Calculated properties

Within DFT (r2SCAN), Y2IrAuIn4 [Amm2] is found to have a ħω_p (intraband, unscreened) of 3.64 eV, a minimum Drude plasma frequency over polarization directions of 2.77 eV, an energy of the lowest plasmon mode of 12.59 eV, a plasmonic quality factor −ε1/ε2 at 633 nm of 0.01, a solar absorptance of an opaque sample of 45 % and a visible light transmittance of a 10 nm film of 23 %. Pd3CuZn12 [P4/mmm] was studied in DFT (r2SCAN), where its ħω_p (intraband, unscreened) equals 8.10 eV, its minimum Drude plasma frequency over polarization directions equals 7.71 eV, its energy of the lowest plasmon mode equals 13.46 eV, its plasmonic quality factor −ε1/ε2 at 633 nm equals 0.91, its solar absorptance of an opaque sample equals 21 % and its visible light transmittance of a 10 nm film equals 30 %. Co3Al4 [R-3m] was studied in DFT (r2SCAN), where its ħω_p (intraband, unscreened) equals 5.25 eV, its minimum Drude plasma frequency over polarization directions equals 4.61 eV, its energy of the lowest plasmon mode equals 19.00 eV, its solar absorptance of an opaque sample equals 50 %, its visible light transmittance of a 10 nm film equals 25 % and its spectral width of the hyperbolic regime equals 0.00 eV. Mg2NiSn2 [I41/amd, No. 141] was studied in DFT (r2SCAN), where its ħω_p (intraband, unscreened) equals 5.68 eV, its minimum Drude plasma frequency over polarization directions equals 4.01 eV, its energy of the lowest plasmon mode equals 13.83 eV, its plasmonic quality factor −ε1/ε2 at 633 nm equals 0.83, its solar absorptance of an opaque sample equals 28 % and its visible light transmittance of a 10 nm film equals 31 %. Within DFT (r2SCAN), AgAu3Mg2 [C2/m, No. 12] is found to have a ħω_p (intraband, unscreened) of 6.21 eV, a minimum Drude plasma frequency over polarization directions of 5.87 eV, a plasmonic quality factor −ε1/ε2 at 633 nm of 1.2, a solar absorptance of an opaque sample of 24 %, a visible light transmittance of a 10 nm film of 30 % and a spectral width of the hyperbolic regime of 0.00 eV. CuGa4Ni3Y2 [P-4m2, No. 115] was studied in DFT (r2SCAN), where its ħω_p (intraband, unscreened) equals 5.12 eV, its minimum Drude plasma frequency over polarization directions equals 4.13 eV, its energy of the lowest plasmon mode equals 14.13 eV, its plasmonic quality factor −ε1/ε2 at 633 nm equals 0.67, its solar absorptance of an opaque sample equals 34 % and its visible light transmittance of a 10 nm film equals 37 %. AlIrRuSc [F-43m, No. 216] was studied in DFT (r2SCAN), where its ħω_p (intraband, unscreened) equals 5.41 eV, its energy of the lowest plasmon mode equals 18.92 eV, its solar absorptance of an opaque sample equals 46 %, its visible light transmittance of a 10 nm film equals 28 % and its average interband ε₂ between 800 and 2500 nm equals 20. Within DFT (r2SCAN), AgLi2Pb [F-43m, No. 216] is found to have a ħω_p (intraband, unscreened) of 6.39 eV, an energy of the lowest plasmon mode of 2.12 eV, a width of the transparency window above the plasmon of 0.00 eV, a plasmonic quality factor −ε1/ε2 at 633 nm of 1.5, a solar absorptance of an opaque sample of 35 % and a visible light transmittance of a 10 nm film of 75 %.